Calculated properties

orthorhombic NbTaTi2Si4 (space group Pmmm), neutral point defect Nb_Si (site 2 of 2), 32-atom cell | SCAN | average DOS within approximately ±0.4 eV of the Fermi level 0.527 states/eV per atom
monoclinic Pt5PdSi3 (space group C2) | DFT-r2SCAN | average DOS within approximately ±0.4 eV of the Fermi level 0.269 states/eV per atom
orthorhombic TaWO4 (space group Cmmm), neutral point defect Vac_O (next to 1 Ta and 2 W), 24-atom cell | DFT-r2SCAN | average DOS within approximately ±0.4 eV of the Fermi level 0.266 states/eV per atom
monoclinic WRuIr2O8 (space group P2/m) | DFT-PBEsol | average DOS within approximately ±0.4 eV of the Fermi level 0.478 states/eV per atom
tetragonal ZrNbO4 (space group P-4m2), neutral point defect Vac_Nb, 24-atom cell | AM05 | average DOS within approximately ±0.4 eV of the Fermi level 0.250 states/eV per atom
tetragonal Cu2FeGeS4 (space group I-42m), point defect Al_Ge, 1 in 4 | DFT-PBE (remark: not the ground state) | average DOS within approximately ±0.4 eV of the Fermi level 0.358 states/eV per atom | spin polarization near E_F -31.82 % | total spin magnetic moment of the cell 15.97 Bohr magnetons | maximum local spin moment 3.094 Bohr magnetons
hexagonal ZrTi2 (space group P-6m2) | optB88-vdW | average DOS within approximately ±0.4 eV of the Fermi level 1.257 states/eV per atom
Mo3Sb7 (space group Im-3m), As substituting for Sb (7-fold site), 1 in 28 | DFT-r2SCAN (remark: doubtful) | average DOS within approximately ±0.4 eV of the Fermi level 0.690 states/eV per atom
rhombohedral Au5Sb (space group R32), neutral point defect Sb_Au (next to 9 Au and 3 Sb), 24-atom cell | DFT-PBEsol (remark: doubtful) | average DOS within approximately ±0.4 eV of the Fermi level 0.322 states/eV per atom
In3La3TlGa2 (space group P3), Pb substituting for Ga (next to 3 In and 6 La), 1 in 6 | DFT-PBE | average DOS within approximately ±0.4 eV of the Fermi level 0.631 states/eV per atom
cubic CoPd3 (space group Pm-3m) | DFT-PBE | average DOS within approximately ±0.4 eV of the Fermi level 1.411 states/eV per atom | spin polarization near E_F -62.72 % | maximum local spin moment 2.085 Bohr magnetons [lab value: CoPd3 (phase not stated): ordered moment 1.92 μB (for Co, neutron diffraction)]
trigonal Sc2Ge4InGaTe10 (space group P3m1) | r2SCAN+rVV10 | average DOS within approximately ±0.4 eV of the Fermi level 0.237 states/eV per atom
monoclinic Hf2TiMoSi4 (space group Pm), point defect Al_Si (site 4 of 4), 1 in 16 | TPSS | average DOS within approximately ±0.4 eV of the Fermi level 0.523 states/eV per atom
orthorhombic NiRhCuAl (space group Pmm2) | DFT-r2SCAN | average DOS within approximately ±0.4 eV of the Fermi level 0.744 states/eV per atom
trigonal Pt2Al3 (space group P-3m1), neutral point defect Vac_Al (11-fold site), under -0.8% of biaxial strain in the (0001) plane, 45-atom cell | DFT-PBEsol | average DOS within approximately ±0.4 eV of the Fermi level 0.229 states/eV per atom
Zr2InC MAX phase, neutral point defect Vac_C, 32-atom cell | DFT-r2SCAN | average DOS within approximately ±0.4 eV of the Fermi level 0.372 states/eV per atom
hexagonal CaCuP (space group P6_3/mmc), neutral point defect Vac_P, 24-atom cell | DFT-PBEsol | average DOS within approximately ±0.4 eV of the Fermi level 0.334 states/eV per atom
rhombohedral Hg2PBr (space group R3m) | DFT-PBEsol | average DOS within approximately ±0.4 eV of the Fermi level 0.091 states/eV per atom
TaW2MoS8 (space group Pmm2) | revPBE | average DOS within approximately ±0.4 eV of the Fermi level 0.208 states/eV per atom
trigonal LiAg2 (space group P-3m1), neutral point defect O_i, 27-atom cell | revPBE+D3(BJ) (remark: doubtful) | average DOS within approximately ±0.4 eV of the Fermi level 0.241 states/eV per atom
HfWO4 (space group Pmmm) | DFT-PBEsol | average DOS within approximately ±0.4 eV of the Fermi level 0.485 states/eV per atom
monoclinic Ni3RuPt2 (space group C2/m), point defect Cu_Ni (site 1 of 2), 5.56% Cu | DFT-PBEsol | average DOS within approximately ±0.4 eV of the Fermi level 1.499 states/eV per atom | spin polarization near E_F -14.27 % | total spin magnetic moment of the cell 8.773 Bohr magnetons | maximum local spin moment 0.495 Bohr magnetons
rhombohedral FeCo2Ni (space group R3m) | DFT-PBEsol | average DOS within approximately ±0.4 eV of the Fermi level 1.081 states/eV per atom | spin polarization near E_F -58.71 % | maximum local spin moment 2.482 Bohr magnetons
orthorhombic zirconium diarsenide (space group Pnma) | DFT-PBEsol | average DOS within approximately ±0.4 eV of the Fermi level 0.192 states/eV per atom